Simulation summary

[Meep, on r²SCAN+U] CuCr2O4 (I41/amd), gap: own, wavelength: 193, period: 100, width: 30, height: 150: wire-grid polarizer extinction ratio at 193 nm = 37.8 dB, wire grid polarizer transmission (193 nm) = 25 %